[PBEsol on rescaled r2SCAN geometries] Ru2Al3 (I4/mmm), O trapped at a vacancy of Ru, O coordinated by 5 Al (remark: not checked against measurements): binding energy of interstitial O to the vacancy (positive if they attract, without zero-point energy) = 2.53 eV, binding energy of interstitial O to the vacancy (positive if they attract, with zero-point energy from r2SCAN) = 2.56 eV
[RPBE on rescaled r2SCAN geometries] Mo (Im-3m), O trapped at a vacancy, O next to 5 Mo (remark: not checked against measurements): binding energy of interstitial O to the vacancy (positive if they attract, without zero-point energy) = 2.59 eV, binding energy of interstitial O to the vacancy (positive if they attract, with zero-point energy from r2SCAN) = 2.57 eV
[RPBE on rescaled r2SCAN geometries] Ti (P63/mmc), O trapped at a vacancy, O next to 5 Ti (remark: not checked against measurements; a site further from the vacancy may bind it more): binding energy of interstitial O to the vacancy (positive if they attract, without zero-point energy) = 0.03 eV, binding energy of interstitial O to the vacancy (positive if they attract, with zero-point energy from r2SCAN) = 0.04 eV
[PBEsol on rescaled r2SCAN geometries] TiAl3 (I4/mmm), O trapped at a vacancy of Ti, O next to 3 Al and 1 Ti (remark: not checked against measurements): binding energy of interstitial O to the vacancy (positive if they attract, without zero-point energy) = 0.92 eV, binding energy of interstitial O to the vacancy (positive if they attract, with zero-point energy from r2SCAN) = 0.91 eV